Formula & Theory & Ta-L bond length in the reactant (L = leaving ligand, bound through Cl) [Å] & Cumulative Wiberg-Mayer bond order of the leaving ligand to the remaining fragment & Relaxed force constant of the dissociating bond [N/m] & q_Bader(LG), reactant (LG = leaving group) [e] & Electronic dissociation energy to unrelaxed fragments [kJ/mol] \\
\hline
the gas-phase reaction TaHCl4 → TaHCl3 + Cl & PBE0-D3(BJ) & 2.290 & 1.01 & 252 & -0.54 & 460 \\
gas-phase reaction TaCl4(NMe2) → TaCl3(NMe2) + Cl & PBE0-D3(BJ) & 2.329 & 0.90 & 178 & -0.59 & 461 \\
gas-phase reaction TaF4Cl → TaF4 + Cl & PBE0-D3(BJ) & 2.261 & 1.07 & 278 & -0.52 & 479 \\